Computed values

HSE06 ΔSCF on r2SCAN+rVV10 geometries gives an O atom (bonded to H and C; donating an H bond to O) of intact adsorbed HCOOH on (-111)-oriented monoclinic HfO2 with a hydroxylated surface holding 2.3 terminal OH, 2.3 bridged OH and 2.3 H2O per square nanometre (surface coverage 0.76 nm⁻²) (remark: not checked against measurements; at best metastable, as a reacted form is lower) a core-level O 1s binding-energy shift (relative to O bonded to H and C in gaseous HCOOH) of -2.54 eV.